Calculated properties

According to r2SCAN+rVV10, HfI4 over W(110) half covered by a (2×1) O adlayer in threefold hollows (coverage 0.88 per nm², intact) has a shortest bond from adsorbate I to surface W of 2.91 Å, a shortest bond from adsorbate Hf to surface O of 2.03 Å and a largest-magnitude change in Hf-I bond length on adsorption (signed) of 0.373 Å.